Simulation summary

Compound; Case; Functional; ⁷⁵As nuclear quadrupole coupling constant [MHz]; net unpaired spin inside the atomic Voronoi polyhedron [electrons]
ZB GaAs; phosphorus at the gallium position, charge +1, spin 1/2, about C3v symmetry, nucleus: As with 4 Ga at 2.45 to 2.46 Å, 3.99 Å from the atom with the most spin, mean of 6 alike; PBEsol on HSE06 geometries; 9.15; 0.013